DFT results

| formula | space group | case | functional | remark | result |
|---|---|---|---|---|---|
| overall reaction IrH(PF₃)₄(g) + (9/2)O₃(g) → Ir(s) + 4POF₃(g) + (9/2)O₂(g) + (1/2)H₂O(g) | - | - | CCSD(T) with measured sublimation enthalpies | - | reaction enthalpy at 298 K -17.90 eV |
| amorphous 3:2:1 indium-gallium-zinc oxide | - | O atom (bonded to 2 In and 1 Ga; 2.00 Å from the defect) at interstitial H (charge +1; as a hydroxyl; nearest metals In at 2.6 Å, Ga at 2.6 Å, In at 2.8 Å, In at 3.1 Å and In at 3.1 Å) | r2SCAN | not checked against measurements; a learned potential made the glass; includes a lasting rearrangement of the glass; without the cell's charged background, about 0.2 eV higher per unit of positive charge; with the core hole its sign may differ | initial-state O 1s binding-energy shift (relative to its element's mean in the defect-free film) 0.06 eV; initial-state O 1s binding-energy shift (relative to the same atom without the defect) -0.14 eV |
| the gas-phase reaction Nb(NtBu)(OtBu)3 → Nb(NtBu)(OH)(OtBu)2 + Me2C=CH2 | - | - | transition-state theory on PBE0-D3(BJ) | not checked against measurements | log10 of the high-pressure rate constant in s⁻¹ (200 °C) -12.4; log10 of the high-pressure rate constant in s⁻¹ (300 °C) -7.7; log10 of the high-pressure rate constant in s⁻¹ (400 °C) -4.4 |
| Si–Sn pair (neutral atoms, isolated) | - | lowest-energy spin-unrestricted solution found | scalar-relativistic r²SCAN | - | expectation value of S² (1.3 Å apart) 0.00; expectation value of S² (1.4 Å apart) 0.00; expectation value of S² (1.5 Å apart) 0.00; expectation value of S² (1.6 Å apart) 0.00; expectation value of S² (1.8 Å apart) 0.00; expectation value of S² (2 Å apart) 2.01 |
| NbI₄ on the Si-terminated (101̄2) surface of NbSi₂ | - | - | rev-vdW-DF2 | the surface itself rearranges | shortest bond from adsorbate Nb to surface Si 2.54 Å; shortest bond from adsorbate Nb to surface Nb 2.97 Å; shortest bond from adsorbate I to surface Si 2.61 Å; shortest bond from adsorbate I to surface Nb 2.93 Å; longest Nb-I bond length within the adsorbate 3.16 Å |
| isolated Rh atom on a suspended pristine 1T-PtS₂ monolayer | - | - | HSE06+rVV10 on r²SCAN+rVV10 geometries | the same calculation in r2SCAN+rVV10 missed its lab check | binding energy (at its deepest site, against the free atom, positive if bound) 2.28 eV |
| monoclinic HfO₂ | - | arsenic substituting for hafnium (AsHf), q = -1, defect density 1×10²⁰ cm⁻³, without phonon-carrier scattering, orientational average | r²SCAN + T-matrix and Boltzmann transport | this method missed its lab check on dopants that give free carriers; the defect's scattering is probably a little low; the host's anharmonic force constants fit less well than usual | lattice thermal conductivity at 300 K (free paths limited by boundaries to 20 nm) 4.92 W/(m K); lattice thermal conductivity at 300 K (free paths limited by boundaries to 100 nm) 7.53 W/(m K); lattice thermal conductivity at 300 K (free paths limited by boundaries to 1000 nm) 10.4 W/(m K) |
| Al(N(CH3)2)(Me-amd) adsorbed on Al/Ni-terminated NiAl(110) | - | Me-amd: N,N'-dimethylacetamidinate | rev-vdW-DF2 | - | C-C bond length within the adsorbate 1.49 Å |
| pristine W(110) | - | reaction Ru(PhEt)(Et-chd) → C16H21Ru* + H* (by C-H scission; Ru(PhEt)(Et-chd) = (1-ethyl-1,4-cyclohexadiene)(ethylbenzene)ruthenium), at a gas pressure of 10 Pa, in a 1.13 nm² simulation cell | transition-state theory on rev-vdW-DF2//r²SCAN+rVV10 | this method missed its lab check on sticking probabilities; crowded by its periodic images; the adsorbed molecule has a nearly broken bond | log10 of the net rate per site in s⁻¹, ignoring competing reactions (150 °C) 4.2; log10 of the net rate per site in s⁻¹, ignoring competing reactions (250 °C) 4.1; log10 of the net rate per site in s⁻¹, ignoring competing reactions (350 °C) 4.1; log10 of the net rate per site in s⁻¹, ignoring competing reactions (450 °C) 4.0 |
| InGaZnO4 (R3m) with W on 6.25% of the In sites (7.7×10²⁰ cm⁻³) | - | crystal with Ga and Zn in separate layers, periodic array of neutral dopants, at the undoped r2SCAN lattice, site symmetry 3m, no spin-orbit coupling | TASK on r²SCAN geometries | the same calculation in HSE06 missed its lab check; dopant states pin the Fermi level, so the carrier count is an estimate | rise of the absorption edge (undoped host with as many electrons in rigid bands) 0.416 eV; optical effective mass (undoped host with as many electrons in rigid bands) 0.326 m_e; unscreened plasma energy (undoped host with as many electrons in rigid bands) 0.901 eV |
| PhEt adsorbed on bare Cu(111) | - | coverage 0.67 per nm², intact | r²SCAN+rVV10 | this method missed its lab check | adsorption energy (negative if bound) -1.05 eV |
| gas-phase reaction Al(CH3CH(CH2)CH3)2(N(CH3)2) → AlH(CH3CH(CH2)CH3)(N(CH3)2) + CH3C(CH2)CH3 | - | - | r²SCAN+rVV10//PBE0-D3(BJ) | the same calculation in ωB97M-V missed its lab check on main-group barriers | activation enthalpy at 298 K (one step) 114.6 kJ/mol |
| gas-phase dissociation SiCl(OMe)3 → Si(OMe)3 + Cl | - | - | PBE0-D3(BJ)//ωB97X-D3(BJ) | not checked against measurements | bond dissociation energy at 0 K 5.05 eV |
| wurtzite-type GaN with beryllium substituted on 12.5% and titanium on 12.5% of the cation sites | - | zero pressure, one Ga₃₆Be₆Ti₆N₄₈ SQS, single-domain state | LDA | the same calculation in r2SCAN+rVV10 missed its lab check | piezoelectric constant d33 5.1 pm/V; piezoelectric constant d31 -2.2 pm/V; piezoelectric constant d15 -2.5 pm/V; piezoelectric constant d33,f of a clamped film (along c) 3.62 pm/V |
| rhombohedral Sb2Te3 | R-3m | Hf on Sb's site, in the growth that favours it most, with chemical potentials relative to the elements of -2.5 eV for Hf and 0 eV for Sb | r²SCAN+rVV10 with HSE06 band edges + a hydrogenic model with r²SCAN's band mass | an unsure finite-size correction; not checked against measurements | formation energy with Fermi level at valence band top (charge 0) 0.74 eV |
| Si(100)-(2×1) surface with all dimers doubly occupied by Cl (one per dimer atom) | - | one impact of a neutral 15 eV Ar atom, incident along the normal, aimed at a point 0.1 Å from the middle of the widest gap between the top atoms, on a line that passes 1.90 Å from Si 1.2 Å below the top and 0.15 Å from Si 2.5 Å below the top, slab at 0 K, at the moment of the greatest force on the projectile | r²SCAN molecular dynamics | one trajectory, not a mean | force on the projectile 11.4 eV/Å; distance from the projectile to the nearest Si atom 1.88 Å; depth of the projectile (below the host's highest atom, negative above it) 0.78 Å |
| (2×2)-O_hcp/Ru(0001) at θ_O = 0.25 | - | C atom (bonded to 2 H, N and C) of intact adsorbed BuNH2, surface concentration Γ = 0.99 nm⁻² | RPBE ΔSCF on r²SCAN+rVV10 geometries | its lab check passed, but had no case like this | core-level C 1s binding energy (from the Fermi level, calibrated to one measured line) 285.64 eV |
| C14 WBe2 | P63/mmc | r2SCAN structure | HSE06 + Boltzmann transport with a constant mean free path | the same calculation in r2SCAN missed its lab check; the mean Hall coefficient's sign depends on the scattering that is assumed | ordinary weak-field Hall coefficient at 295 K (negative if electron-like) (field along a) 5.87 ×10⁻¹⁰ m³/C; ordinary weak-field Hall coefficient at 295 K (negative if electron-like) (field along c) 5.36 ×10⁻¹⁰ m³/C; ordinary weak-field Hall coefficient at 295 K (negative if electron-like) (averaged over directions) 5.70 ×10⁻¹⁰ m³/C |
| GaN | P6₃mc, no. 186 | IDB* configuration of the (101̄0) inversion domain boundary, 2% in-plane biaxial compression | LDA on r²SCAN geometries | not checked against measurements | fault energy 431 mJ/m² |
| YSi | Cmcm, no. 63 | Si_Y-V_Y pair | RPBE | not checked against measurements | binding energy (positive if they attract) (Y vacancy and Si on Y's site) 0.25 eV |
| bare C54-TiSi2(001) | - | F atom (bonded to C; F-C 1.35 Å; one of 2 alike) of intact adsorbed hexafluorobutadiene, coverage 0.64 per nm² | r²SCAN ΔSCF on r²SCAN+rVV10 geometries | not checked against measurements; the thin slab distorts; the surface is metastable, as it has a lower form; at best metastable, as a reacted form is lower | core-level F 1s binding-energy shift (relative to F bonded to C in gaseous C4F6, 1.31 Å from its heavy neighbour, after adding the adsorbate-free surface's work function) -3.78 eV; initial-state part of the F 1s shift (relative to F bonded to C in gaseous C4F6, 1.31 Å from its heavy neighbour, after adding the adsorbate-free surface's work function) -1.26 eV; final-state (screening) part of the F 1s shift (relative to F bonded to C in gaseous C4F6, 1.31 Å from its heavy neighbour, after adding the adsorbate-free surface's work function) -2.52 eV |
| amorphous In-Ga-O with In:Ga = 2:1 | - | O atom (neighbours Ga at 1.91 Å (which has 4 O), Ga at 1.95 Å (6 O), In at 2.15 Å (4 O); 2.25 Å from the defect) at an O vacancy holding one H (charge +1; as H on metal; the missing O was bonded to 2 In and 1 Ga; nearest metals Ga at 1.9 Å, In at 2.0 Å, In at 2.1 Å, Ga at 3.4 Å and In at 3.6 Å) | HSE06 ΔSCF on r²SCAN geometries | not checked against measurements; a learned potential made the glass; without the cell's charged background, about 0.2 eV higher per unit of positive charge | core-level O 1s binding-energy shift (relative to its element's mean in the defect-free film) 0.03 eV |
| amorphous InGaZnO₄ surface at a coverage of 6.9 OH per nm² | - | F atom (bonded to W, and to In of the surface; one of 2 alike) of intact adsorbed WF6, surface concentration Γ = 0.86 nm⁻² | r²SCAN on r²SCAN+rVV10 geometries | one small patch, and a learned potential made the glass; the surface is metastable, as it has a lower form; a bond of the surface opens | Bader charge of F (ground state) -0.71 e; Bader charge of F (with the core hole, counting its charge) -0.02 e; adsorbate's gain of Bader electrons with the core hole (which overstates the charge transfer) 0.19; range of the initial-state F 1s shifts over the like atoms (highest less lowest) 0.16 eV |
| gaseous Se(SiH3)Cl | - | name: chloro(silyl)selenium | ωB97X-D3(BJ) | - | zero-point energy 0.741 eV; lowest harmonic wavenumber 117 cm-1; highest harmonic wavenumber 2285 cm-1 |
| a shorted capacitor of wurtzite ZnO (0001) between Pd(111) electrodes | - | 8 cation planes thick, fcc Pd strained to fit the film, abrupt single-domain model | PBEsol with a finer k-mesh on r²SCAN+rVV10 geometries | the same calculation in HSE06 missed its lab check; sensitive to spin; a band edge is near the Fermi level in r2SCAN+rVV10, so carriers may spill into the film | electron barrier (interface that the polarization points away from) -0.15 eV; electron barrier (interface that the polarization points toward) 0.02 eV; hole barrier (interface that the polarization points away from) 0.86 eV; hole barrier (interface that the polarization points toward) 0.69 eV |
| pristine Co(0001) | - | MoCl5 adsorbed, 0.84 nm² of surface per supercell | optB88-vdW//r²SCAN+rVV10 | not checked against measurements; the adsorbed molecule has a nearly broken bond | molecular adsorption energy (negative if bound) -3.90 eV |
| surface reaction Mo(NH₂)F₂(ads) → MoF₂(ads) + NH₂(ads) on Mo/N-terminated β-Mo₂N(001) | - | - | RPBE//rev-vdW-DF2 | this method puts whole depositions too far uphill | reaction energy (each species adsorbed separately) 0.42 eV |
| substitutional H on an O site in amorphous indium gallium oxide (In/Ga = 1/5) | - | site mean | DD-PBE0 | a learned potential made the glass; not checked against measurements | reaction energy per H of filling the vacancy from H2 gas (negative if favourable) (charge 0 when empty and +1 when filled, Fermi level at the conduction band minimum) 0.44 eV; reaction energy per H of filling the vacancy from H2 gas (negative if favourable) (charge +2 when empty and +1 when filled, Fermi level at the conduction band minimum) -1.45 eV |
| a-SiO₂ with a surface OH coverage of 4.1 per nm² | - | reaction O-[C2H6ClSi]* + Ru(EtCp)2 → O-Ru(EtCp)* + [C2H6ClSi]EtCp (Ru(EtCp)2 = bis(ethylcyclopentadienyl)ruthenium) at a full inhibitor layer of dichlorodimethylsilane (bound by SiMe2Cl2 + H* → SiC2H6Cl* + HCl; 2.8 per nm²), 1.45 nm² of surface per supercell | ωB97M-V//r²SCAN+rVV10 | not checked against measurements; from a constrained structure, not a true saddle; one patch of a glass that a learned potential made; the slab has a lower form | transition-state energy (relative to the separated reactants) 4.32 eV; activation barrier (from the adsorbed state) 5.05 eV |
| the reaction hfac* + NH3* → Hhfac* + NH2* on Rh(111) | - | Hhfac: hexafluoroacetylacetone (enol), hfac: hexafluoroacetylacetonate | harmonic transition-state theory on optB88-vdW//rev-vdW-DF2 | the same calculation in rev-vdW-DF2 missed its lab check on barriers; a lower minimum lies just before the saddle | log10 of the forward rate constant in s⁻¹ (200 °C, per site at unit coverages) 4.1; log10 of the forward rate constant in s⁻¹ (300 °C, per site at unit coverages) 5.5; log10 of the forward rate constant in s⁻¹ (400 °C, per site at unit coverages) 6.5 |
| amorphous In-Ga-O with In:Ga = 1:2 | - | O atom (of those within 4 Å) whose 1s level changes most at an O vacancy (charge +2) | r2SCAN | such values missed their lab check; a learned potential made the glass; some sites include a lasting rearrangement of the glass | size of the quadrupole coupling C_Q of ¹⁷O (mean over 8 sites) 4.38 MHz; size of the quadrupole coupling C_Q of ¹⁷O (lowest of 8 sites) 0.58 MHz; size of the quadrupole coupling C_Q of ¹⁷O (highest of 8 sites) 6.73 MHz; scatter (1σ) of the size of the quadrupole coupling C_Q of ¹⁷O (over 8 sites) 2.30 MHz; size of the quadrupole coupling C_Q of ¹⁷O (mean over the 3 sites where it's bonded to 2 In and 2 Ga) 1.86 MHz; size of the quadrupole coupling C_Q of ¹⁷O (mean over the 3 sites where it's bonded to 1 In and 2 Ga) 5.65 MHz |
| gas-phase dipolar dissociation e⁻ + OAc → CO₂⁻ + CH₃⁺ + e⁻ | - | parent molecule: the neutral radical of the acetato ligand | r²SCAN-D4//ωB97X-D3(BJ) | not checked against measurements | thermochemical threshold energy at 0 K 10.10 eV |